Simulation summary

According to r²SCAN, ZrIr$_3$B (Pm-3m) has a density of 15.78 g/cc, a formation energy with respect to competing phases of 193 meV/atom, a cohesive energy of 7.27 eV/atom and an electronic DOS g(E$_F$) of 0.07 per eV per atom.

According to r²SCAN, Pb$_4$SCl$_6$ (Imm2) has a clamped-ion dielectric permittivity ε(∞) of 5.24.